GGA-PBEsol gives Ca5As3 (P6_3/mcm) a density of states within about 0.4 eV of the Fermi level of 0.267 states/eV per atom.
HSE12s predicts that HfTl2Ga (Fmmm) has a density of states within about 0.4 eV of the Fermi level of 0.314 states/eV per atom.
optB88-vdW predicts that Al on the Si site (site 4 of 4) in Nb4IrPd3Si4 (Pm) (substitution level 1/8) has a density of states within about 0.4 eV of the Fermi level of 0.524 states/eV per atom.
GGA-PBEsol predicts that a neutral native O interstitial in K3NiO2 (P4_2/mnm) (24-atom host supercell) has a density of states within about 0.4 eV of the Fermi level of 0.467 states/eV per atom, a spin polarisation near the Fermi level of -84.65 %, a net spin moment of the cell of 6 μB and a largest spin moment on one atom of 1.309 μB.
LDA predicts that a neutral Co vacancy (next to 2 Al and 10 Co) in Co5Al (P-62m) (36-atom cell) has a density of states within about 0.4 eV of the Fermi level of 1.272 states/eV per atom, a spin polarisation near the Fermi level of -51.21 %, a net spin moment of the cell of 37.83 μB and a largest spin moment on one atom of 1.403 μB.
GGA-PBEsol predicts that I on the Te site in silver bismuth telluride (R-3m) (substitution level 1/14) (remark: doubtful) has a density of states within about 0.4 eV of the Fermi level of 0.230 states/eV per atom.
LDA predicts that S on the B site in MoAlB4 (Immm) (substitution level 1/16) has a density of states within about 0.4 eV of the Fermi level of 0.272 states/eV per atom.
GGA-PBEsol predicts that Fe2Pt (Pnma) has a density of states within about 0.4 eV of the Fermi level of 1.030 states/eV per atom, a spin polarisation near the Fermi level of -29.95 % and a largest spin moment on one atom of 2.742 μB.
rev-vdW-DF2 gives Nb3S4 (P6_3/m) a density of states within about 0.4 eV of the Fermi level of 0.445 states/eV per atom.
GGA-PBEsol gives In on the vanadium site in a sheet of HfVS2Se2 (substitution level 1/6) (remark: doubtful: the cells may be in different spin or electronic states, so their differences needn't come from the stated change) a density of states within about 0.4 eV of the Fermi level of 0.363 states/eV per atom, a spin polarisation near the Fermi level of 24.98 %, a net spin moment of the cell of 1.974 μB and a largest spin moment on one atom of 0.839 μB.
HSE gives AgPtCu10 (I4/mmm) a density of states within about 0.4 eV of the Fermi level of 0.216 states/eV per atom and an energy of mixing from AgCu5 and PtCu5 in the P4/mmm structure of -2.471 meV/atom.
GGA-PBEsol predicts that a neutral Si monovacancy (site 5 of 9) in ordered Sn0.25Si0.75 (P3m1) (48-atom host supercell) has a density of states within about 0.4 eV of the Fermi level of 0.152 states/eV per atom.
r²SCAN gives Pt on the Ni site in CaNi4Sn2 (I4/mcm) (substitution level 1/16) a density of states within about 0.4 eV of the Fermi level of 0.626 states/eV per atom.
r²SCAN predicts that a neutral Ca-on-In antisite in CaIn3 (P6_3/mmc) (24-atom host supercell) has a density of states within about 0.4 eV of the Fermi level of 0.486 states/eV per atom.
r²SCAN predicts that a neutral As monovacancy in Ti2NAs (P6_3/mmc) (32-atom host supercell) has a density of states within about 0.4 eV of the Fermi level of 0.426 states/eV per atom.
HSEsol gives B substituting for N in Ba2CoAgN (P4/mmm) (1 in 6) a density of states within about 0.4 eV of the Fermi level of 0.405 states/eV per atom.
WC gives TiMo5Al2 (P-4m2) a density of states within about 0.4 eV of the Fermi level of 0.669 states/eV per atom.
r²SCAN gives a neutral Au monovacancy (next to 6 Au, 4 Ni and 4 Zn) in NiAu4Zn3 (P4/mmm) (32-atom host supercell) a density of states within about 0.4 eV of the Fermi level of 0.444 states/eV per atom.
HSE gives a neutral Au monovacancy (site 5 of 5) in MgAu14Al (P4/mmm) (32-atom host supercell) a density of states within about 0.4 eV of the Fermi level of 0.267 states/eV per atom.
GGA-PBEsol predicts that a neutral U-on-Al antisite (12-fold site) in UCu4Al8 (I4/mmm) (26-atom cell) has a density of states within about 0.4 eV of the Fermi level of 0.787 states/eV per atom, a spin polarisation near the Fermi level of 17.99 %, a net spin moment of the cell of 3.54 μB and a largest spin moment on one atom of 1.058 μB.
HISS predicts that As on the Au site in NiAs-type AuSn (substitution level 1/16) has a density of states within about 0.4 eV of the Fermi level of 0.311 states/eV per atom.
rVV10 gives Nb on the Ta site in TaSn3SSe7 (P3m1) (substitution level 1/4) a density of states within about 0.4 eV of the Fermi level of 0.258 states/eV per atom.
r²SCAN predicts that PdPtBi2 (P-3m1) has a density of states within about 0.4 eV of the Fermi level of 0.457 states/eV per atom.
r²SCAN gives a neutral Ta vacancy in TiTaSn4 (I4/mcm) (24-atom cell) a density of states within about 0.4 eV of the Fermi level of 0.592 states/eV per atom.
HISS predicts that Cu substituting for Ir in Mo2Ir3Rh3 (P-6m2) (1 in 9) has a density of states within about 0.4 eV of the Fermi level of 0.539 states/eV per atom.
r²SCAN gives Mn2CoPd8 (C2/m) a density of states within about 0.4 eV of the Fermi level of 0.617 states/eV per atom, a spin polarisation near the Fermi level of -10.97 % and a largest spin moment on one atom of 4.054 μB.
TM gives Mg4La4BiSb3O2 (Amm2) a density of states within about 0.4 eV of the Fermi level of 0.455 states/eV per atom.
r²SCAN gives a neutral K monovacancy in KRuO3 (R-3) (70-atom host supercell) (remark: doubtful: the cells may differ in a second way, such as a distortion that only some of them made, so their differences needn't come from the stated change) a density of states within about 0.4 eV of the Fermi level of 0.355 states/eV per atom.
HSE predicts that Hf2MoZn2 (Cmmm) has a density of states within about 0.4 eV of the Fermi level of 0.518 states/eV per atom.
optB88-vdW gives a neutral Rh-on-Ni antisite in Rh2NiGa3 (P4/mmm) (24-atom host supercell) a density of states within about 0.4 eV of the Fermi level of 0.452 states/eV per atom.
r²SCAN predicts that a neutral Pt vacancy (site 3 of 4) in Pt9Sn2Bi (P4/mmm) (24-atom cell) has a density of states within about 0.4 eV of the Fermi level of 0.443 states/eV per atom.
GGA-PBEsol predicts that W on the Nb site (next to 3 C and 3 N) in TaNb2CN2 (P-6m2) (substitution level 1/16) has a density of states within about 0.4 eV of the Fermi level of 0.319 states/eV per atom.